First-principles data

Bi$_2$Pb$_7$ in P$\bar{3}$1m, #162
functional: r2SCAN meta-GGA
remark: doubtful: the k-mesh, or the interpolation on it, may be too coarse
cell length a: 6.207 Å
lattice parameter c: 8.470 Å
average nearest-neighbour interatomic distance: 3.477 Å
d$_{min}$(Pb–first shell): 3.476 Å
maximum first-shell bond length around lead: 3.585 Å

MgCd4S4Se in Imm2
functional: PET-MAD-S 1.6 (machine-learned potential)
isotropic shear modulus μ (Hill approximation): 16.33 GPa
E$_{Hill}$: 44.77 GPa
ν$_H$: 0.370
isotropic aggregate V$_P$: 4.224 km/s
shear sound speed (polycrystalline): 1.917 km/s
Debye temperature derived from elastic moduli: 218.8 K

AlCuMgSe$_3$ in Cm, #8
functional: r2SCAN meta-GGA
average electron effective mass: 0.18 m_e

ordered Sn$_{0.5}$Ge$_{0.5}$O$_2$ in P2$_1$/c, #14
functional: r2SCAN meta-GGA
ΔE$_f$: -1.85 eV per atom

AgAu$_2$Ca$_3$Tl$_3$ in P$\bar{6}$2m, #189, (0001)-plane biaxial strain: +3%
functional: DFT (PBEsol)
V/N: 24.2 Å3/atom

Te<sub>2</sub>O<sub>2</sub>SeS in No. 6, (001) in-plane biaxial strain of -2%
functional: r2SCAN+D3(BJ)
average electron effective mass: 0.40 m_e

Nb$_2$O$_5$ in P$\bar{1}$, #2
functional: GLLB-SC
average electron effective mass: 1.23 m_e
observed: Nb2O5 (α): electron mass = 4 m_e (oxygen-deficient, n-type, Seebeck effect)

As$_4$In$_7$PSb$_2$ in R3m, #160
functional: PET-MAD-S 1.6 (machine-learned potential)
isotropic shear modulus μ (Hill approximation): 23.67 GPa
E$_{Hill}$: 61.72 GPa
elastic stiffness coefficient c$_{11}$: 88.65 GPa
elastic stiffness coefficient c$_{12}$: 36.47 GPa
elastic stiffness coefficient c$_{13}$: 30.90 GPa
elastic stiffness coefficient c$_{33}$: 97.55 GPa